First-principles data

## Li2LuYO4 [P21/m]
HSE06 results
volume per atom: 12 Å³/atom

## RbBi$_2$F$_7$ [P$\bar{3}$m1]
HSE06 results
calculated smallest valence-to-conduction band separation at the same k-point: 6.66 eV

## orthorhombic BaCl$_2$ [Pnma], (001)-oriented surface
r2SCAN results
E$_{surf}$: 0.3 J m⁻²

## Mn$_2$TlAsTe [I4mm]
r2SCAN results
enthalpy of formation: -0.4 eV atom⁻¹